With RPBE ΔSCF on r2SCAN+rVV10 geometries, we obtain for a surface Co atom (bonded to 9 Co, and to Al of the adsorbate; level with the adsorbate-free surface's top heavy atom; one of 3 alike) beside reacted AlEt3 (split into C4H10Al (on Co) and C2H5 (on Co)) on pristine Co(0001) (at a coverage of 1.19/nm²) (remark: its lab check passed, but had no case like this; its calibration, in a metal, may not carry over; other products may be lower; about the mean of a spin-split line) a core-level Co 2p3/2 binding energy (from the Fermi level, calibrated to one measured line) of 778.18 eV.